{"compound": "gaseous Zn(Me-amd)", "system": "name: (N,N'-dimethylacetamidinato)zinc", "method": "ωB97M-V//ωB97X-D3(BJ)", "energy change of the cation on relaxation from the neutral geometry [eV]": -0.28, "ΔE for anion relaxation from the neutral geometry to a rearranged structure [eV]": -0.76}
{"compound": "HfO₂:C (Pca2₁, C on 6.25% of cation sites)", "system": "stress-free, single Hf₃₀C₂O₆₄ special quasirandom structure, lowest-barrier path found without constraints for polarization reversal in 32 formula units", "method": "r²SCAN+rVV10", "transition-state cell volume normalized per cation site [Å3]": 34.32, "calculated VBM–CBM gap (at the transition state) [eV]": 3.60}
{"compound": "InGaZnO₄ (amorphous, low density, 5.24 g/cm³)", "system": "In atom (neighbours O at 2.06, 2.16, 2.18, 2.19, 2.24 and 2.28 Å; nearest metal Zn at 3.01 Å; 4.04 Å from the defect) at an O vacancy (charge +1; the missing O was bonded to 1 Ga and 2 Zn; nearest metals Ga at 1.5 Å, Zn at 1.8 Å, Zn at 2.1 Å, Zn at 3.4 Å and Ga at 3.6 Å)", "method": "LAK on r²SCAN geometries", "remark": "a learned potential made the glass; this form is never the stable one in HSE06", "s-orbital spin population in the atom's PAW sphere [electrons]": 0.003, "atomic p spin population (PAW sphere) [electrons]": 0.002, "on-site d spin population (PAW sphere) [electrons]": 0.001}
{"compound": "Ru(0001) with one hcp-bound O atom per four top-layer Ru atoms (2×2 periodicity)", "system": "C atom (bonded to 2 C and S) of intact adsorbed PhSH, adsorbed at an areal density of 0.99/nm²", "method": "r²SCAN+rVV10", "remark": "at best metastable, as a reacted form is lower", "C–C bond length [angstrom]": 1.39, "C-S bond distance [angstrom]": 1.78, "vertical position with respect to the top non-H surface atom prior to adsorption [angstrom]": 2.1}
{"compound": "3C-SiC", "system": "Pt atom occupying a C lattice site, charge state +2", "method": "DFT-r2SCAN", "isotropic on-site force constant of Pt [eV/Å²]": 23.7}
{"compound": "an isolated pair of neutral P and Fe atoms", "system": "lowest electronic state found, relative to the separate atoms", "method": "scalar-relativistic ωB97M-V", "remark": "not checked against measurements", "E_int at R = 0.5 Å [eV]": 784.0, "E_int at R = 0.6 Å [eV]": 454.7, "E_int at R = 0.7 Å [eV]": 272.0, "E_int at R = 0.8 Å [eV]": 158.4, "E_int at R = 0.9 Å [eV]": 92.88, "E_int at R = 1 Å [eV]": 56.09}
{"compound": "wet-etch reaction in which aqueous OH⁻ breaks the Si-Si bond of silicon modeled as a Si(OH)₃-SiH₃ cluster", "system": "1 further explicit water, etchant at 1 mol/L, associative path", "method": "PBE0-D3(BJ)/SMD//B3LYP-D4", "remark": "this method missed its lab check; with so few waters the separated reactants lie too high, so the etchant seems too reactive", "G(reactant complex) − G(separated reactants) at 25 °C [kJ mol⁻¹]": -33.1, "free energy of TS1 (Si–O formation with H transfer) relative to the isolated reactants at 25 °C [kJ mol⁻¹]": 17.9, "G(first intermediate, adduct) − G(separated reactants) at 25 °C [kJ mol⁻¹]": -12.2, "ΔG(TS2, Si–Si cleavage) vs. separated reactants at 25 °C [kJ mol⁻¹]": -11.3, "free energy of intermediate 2, with the bond cleaved and a new group on the centre, relative to the isolated reactants at 25 °C [kJ mol⁻¹]": -50.6, "Gibbs energy ΔG of transition state 3 (hydrogen transfer step) with respect to infinitely separated reactants at 25 °C [kJ mol⁻¹]": -37.2}
{"compound": "Ni3Al", "space_group": "Pm-3m", "system": "interstitial B, under 1 bar each of B2H6 and H2, if no compound forms", "method": "PBEsol on rescaled r²SCAN geometries", "remark": "not checked against measurements; run without spin, though r2SCAN would give the crystal moments; beyond the dilute limit, so only a formal value", "log10 of the boron solubility (atoms per host atom) at 100 °C": 19.5, "log10 of the boron solubility (atoms per host atom) at 400 °C": 12.7, "log10 of the boron solubility (atoms per host atom) at 800 °C": 9.7}
{"compound": "a Ge dangling bond (backed by two Si and one Ge) near the interface of SiO2 on relaxed Si0.25Ge0.75(001)", "system": "1.4 Å into the Si0.25Ge0.75 from interface 1", "method": "DFT-r2SCAN", "remark": "one site in one model; shallow levels aren't counted", "thermodynamically stable charge state for E_F at the Si₀.₂₅Ge₀.₇₅ valence band maximum [e]": 0.00, "charge state with the lowest formation energy for E_F at the CBM of Si₀.₂₅Ge₀.₇₅ [e]": -1}
{"compound": "isolated system of one neutral palladium atom and one neutral platinum atom", "system": "lowest potential curve found, separated-atom asymptote set to zero", "method": "scalar-relativistic CCSD(T)", "remark": "not checked against measurements", "E_int at R = 0.4 Å [eV]": 8028.8, "E_int at R = 1 Å [eV]": 265.3}
{"compound": "the reaction H2O* → OH* + H* on Si-terminated Mo3Si(110)", "method": "harmonic transition-state theory on r²SCAN+rVV10//rev-vdW-DF2", "remark": "the same calculation in rev-vdW-DF2 missed its lab check on barriers", "lg(k_fwd/s⁻¹) at 200 °C": 3.8, "lg(k_fwd/s⁻¹) at 300 °C": 5.3, "lg(k_fwd/s⁻¹) at 400 °C": 6.4, "base-10 logarithm of the per-site reverse rate constant in s⁻¹ at 300 °C and unit coverages": 2.1, "log10 of the reaction probability per incident gas molecule at 300 °C": -4.7}
{"compound": "a-HfO₂ (6.7 OH/nm²)", "system": "reaction [C4H4N]* + Hf(NMe2)4 → NMe2* + [C4H4N]Hf(NMe2)3 (Hf(NMe2)4 = tetrakis(dimethylamido)hafnium) at a full inhibitor layer of pyrrole (bound by pyrrole + OH* → C4H4N* + H2O; 3.3 per nm²), surface cell area 1.19 nm², p = 10 Pa", "method": "transition-state theory on HSE06-D3(BJ)//r²SCAN+rVV10", "remark": "not checked against measurements; from a constrained structure, not a true saddle; one patch of a glass that a learned potential made; the constraint may raise the top; with estimated vibrations", "log10 of the rate constant from the adsorbed state in s⁻¹ at 250 °C": -7.9}
{"compound": "Si–Si bond-breaking reaction of NH₄⁺/F⁻ with SiH(SiH₃)₂-SiH₃, a cluster model for silicon, in water", "system": "associative reaction path, 1 M etchant as a preformed complex, 3 added explicit waters", "method": "B3LYP-D4/C-PCM", "remark": "this method missed its lab check", "Gibbs energy change at 25 °C on going from the structure at the foot of the ωB97M-V barrier to the one at its top [kJ mol⁻¹]": 146.2}
{"compound": "NiAl", "space_group": "Pm-3m", "system": "P migration by the interstitial mechanism, at the highest saddle for diffusion in three dimensions, P next to 6 Ni and 3 Al, host Al displaced off the lattice sites", "method": "DFT-r2SCAN", "shortest P-Ni interatomic distance [angstrom]": 2.05, "shortest P-Al interatomic distance [angstrom]": 2.13, "off-center displacement of P from the vacancy at the nearest ideal Al site [angstrom]": 1.17, "jump length of P [angstrom]": 1.22}
{"compound": "the gas-phase dissociative ionization e⁻ + NbF4(NHMe) → NbF3(NHMe) + F⁺ + 2 e⁻", "method": "B2GP-PLYP-D3(BJ)//ωB97X-D3(BJ)", "remark": "not checked against measurements", "thermodynamic threshold (T = 0 K) [eV]": 22.79}
{"compound": "dissociation of adsorbed C₂H₄ into 2 adsorbed CH₂ on Pt(111)", "method": "optB88-vdW//rev-vdW-DF2", "remark": "not checked against measurements", "ΔE_r (each adsorbed species calculated separately) [eV]": 0.67}
{"compound": "decomposition of surface-bound MoCl₅ to surface-bound MoCl₄ and Cl on Mo(110) with 23.2 coadsorbed B atoms per nm²", "system": "surface cell area 1.12 nm²", "method": "harmonic transition-state theory on optB88-vdW//rev-vdW-DF2", "remark": "the same calculation in rev-vdW-DF2 missed its lab check on clean surfaces' barriers; the saddle is mainly another motion than the bond's breaking; further bonds break past the saddle", "lg(k_fwd/s⁻¹) at 200 °C": 9.6, "lg(k_fwd/s⁻¹) at 300 °C": 10.0, "lg(k_fwd/s⁻¹) at 400 °C": 10.3, "log10 of the reaction probability per incident gas molecule at 300 °C": 0.0}
{"compound": "gas-phase reaction Mn(MeCp)(CO)3 + NH3 → Mn(NH2)(CO)3 + MeCpH", "method": "transition-state theory on ωB97M(2)//PBE0-D3(BJ)", "remark": "not checked against measurements; the saddle lies below the separated products; far from the other functionals; the barrier from the reactants' complex may be much higher", "lg(k′/s⁻¹) at 200 °C and 100 Pa coreactant partial pressure, pseudo-first-order": -27.7, "lg(k′/s⁻¹) at 300 °C and 100 Pa coreactant partial pressure, pseudo-first-order": -22.4, "lg(k′/s⁻¹) at 400 °C and 100 Pa coreactant partial pressure, pseudo-first-order": -18.7}
{"compound": "isolated system of one neutral hydrogen atom and one neutral antimony atom", "system": "Sb → H (at rest), vs. E_lab, classical scattering on the repulsive part of V(r), lowest state found", "method": "scalar-relativistic r²SCAN", "remark": "not checked against measurements", "nuclear stopping cross section at 12179 eV [eV Å²]": 235, "nuclear stopping cross section at 36538 eV [eV Å²]": 328, "nuclear stopping cross section at 121794 eV [eV Å²]": 404, "nuclear stopping cross section at 365381 eV [eV Å²]": 389}
{"compound": "amorphous In-Ga-Zn oxide (In:Ga:Zn = 1:4:1)", "system": "In atom (bonded to 5 O; 2.40 Å from the defect) at interstitial H (charge -1; as a hydroxyl; nearest metals Ga at 2.4 Å, In at 2.4 Å, Ga at 2.6 Å, Ga at 2.7 Å and Ga at 3.3 Å)", "method": "LAK on r²SCAN geometries", "remark": "such values missed their lab check, which had only other elements; a learned potential made the glass; metals trap two of the electrons, and in HSE06 such forms are almost never as stable as charge +1; includes a lasting rearrangement of the glass", "¹¹⁵In C_Q [MHz]": -129}
{"compound": "the gas-phase reaction cyclo[CH2CH2CH2CH2CHCH] → cyclo[CCHCH2CH2CH2CH] + H2", "method": "optB88-vdW//PBE0-D3(BJ)", "remark": "not checked against measurements", "reaction enthalpy at 298 K [kJ mol⁻¹]": 263.7}
{"compound": "a-HfO₂-coated WS₂ monolayer", "system": "O atom (bonded to 2 Hf at 1.94 to 1.99 Å with an angle of 110°; 0.0 Å from the defect's centre; 1.2 Å into the amorphous HfO2 from the interface) at an O dangling bond (backed by two Hf) (charge -1; 1.2 Å into the amorphous HfO2 from the interface) in a stack", "method": "r²SCAN ΔSCF on HSE06+D3(BJ) geometries", "remark": "atoms' shifts narrowly missed their lab check; one small model of the interface", "O 1s BE shift vs. the same atom without the defect [eV]": -2.51}
{"compound": "shorted capacitor of monoclinic (P21/c) ZrO2 (001) between Si-ended CoSi2(001) electrodes", "system": "8 cation planes thick, clamped to the polar phase's lattice, twofold axis a along the polar phase's long axis, fluorite-type CoSi2 strained to fit the film, abrupt single-domain model", "method": "LDA on r²SCAN+rVV10 geometries", "remark": "not checked against measurements", "energy difference ΔE with respect to the equivalent polar-film capacitor [meV per formula unit]": -17, "part of the energy relative to the polar capacitor that comes from the two interfaces and the field [J/m²]": 0.20}
{"compound": "wet-etch step in which HF and H₃O⁺ in water jointly break the Sc-N bond of the ScN cluster model Sc(OH)₂(H₂O)-NHSc(OH)₂(H₂O)", "system": "reactants plus 3 explicit H2O, preformed etchant complex conc. 1 M, incoming group attaches to the metal first", "method": "LC-ωPBE-D3(BJ)/SMD//B3LYP-D4", "remark": "this method missed its lab check; no saddle was found, so a constrained structure stands in for it; includes the metal's uptake of water; the metal may hold too few waters; forms with a further bridge, which can be much lower, were left out", "ΔG‡(TS2) with respect to the separated reactants for Sc–N bond scission at 25 °C [kJ mol⁻¹]": -107.1}
{"compound": "free-standing (1̄11) slab of monoclinic (P21/c) HfO₂ with 6 cation layers", "system": "aluminum doping in the innermost layers, 2 Al in place of Hf plus 1 O vacancy per 44 Å², bare surfaces", "method": "PBEsol on r²SCAN+rVV10 geometries", "remark": "not checked against measurements", "ΔE_sol vs. corundum and monoclinic HfO₂ [eV per Al]": 1.470, "absolute change on doping in the vacuum-level difference between the two faces [eV]": 0.06}
{"compound": "splitting of surface-bound NO into adsorbed nitrogen and oxygen atoms on W(110)", "method": "RPBE//rev-vdW-DF2", "remark": "not checked against measurements", "ΔE_r (each adsorbed species calculated separately) [eV]": -3.25}
{"compound": "non-crystalline In–Ga–Zn oxide with [In]:[Ga]:[Zn] = 3:2:1", "system": "O atom (neighbours Ga at 1.82 Å (which has 4 O), Ga at 1.93 Å (4 O), In at 2.08 Å (5 O); 2.7 Å from the defect) at an O vacancy (charge +2; the missing O was bonded to 2 In and 1 Ga; nearest metals In at 2.0 Å, In at 2.4 Å, Ga at 2.6 Å, Ga at 3.0 Å and Ga at 3.4 Å)", "method": "LAK on r²SCAN geometries", "remark": "such values missed their lab check; a learned potential made the glass", "¹⁷O quadrupole coupling constant (C_Q) [MHz]": 4.99, "asymmetry parameter η of the electric field gradient tensor": 0.29}
{"compound": "isolated system of one neutral calcium atom and one neutral tungsten atom", "system": "lowest-energy electronic solution found", "method": "scalar-relativistic r²SCAN", "energy of the HOMO with the atoms 1.3 Å apart [eV]": -3.59, "energy of the HOMO with the atoms 1.4 Å apart [eV]": -3.67, "energy of the HOMO with the atoms 1.5 Å apart [eV]": -3.52, "energy of the HOMO with the atoms 1.6 Å apart [eV]": -3.46, "energy of the HOMO with the atoms 1.8 Å apart [eV]": -3.16, "energy of the HOMO with the atoms 2 Å apart [eV]": -3.28}
{"compound": "the gas-phase dissociative electron attachment e⁻ + SiH2(vinyl) → SiH(vinyl)⁻ + H", "method": "B2GP-PLYP-D3(BJ)//ωB97X-D3(BJ)", "remark": "not checked against measurements", "thermodynamic threshold (T = 0 K) [eV]": 1.88}
{"compound": "AlAs", "system": "Sc atom occupying an Al lattice site, best-case growth conditions for incorporation, μ_Sc = -3.19 eV and μ_Al = -1.25 eV with the elemental standard states as zero", "method": "r²SCAN with HSE06 band edges", "remark": "not checked against measurements", "formation energy in the 0 charge state with the Fermi level at the valence band maximum [eV]": 1.48, "energy of defect formation with the Fermi level at the gap centre [eV]": 1.48}
{"compound": "O vacancy near the SiO₂/Si₃N₄ interface", "system": "a-Si₃N₄ side of interface 1, d = 0.2 Å", "method": "TASK", "remark": "one site in one model; one charge is only metastable; the defect moves or rebonds away from this site; the same calculation in HSE06 missed its lab check", "E(+1/0) − E_V, with E_V of amorphous Si₃N₄ [eV]": -1.13}
{"compound": "gaseous B(CH2tBu)Cl2", "system": "name: dichloro(neopentyl)borane", "method": "ωB97M-V without VV10//ωB97X-D3(BJ)", "electric dipole moment [D]": 1.59}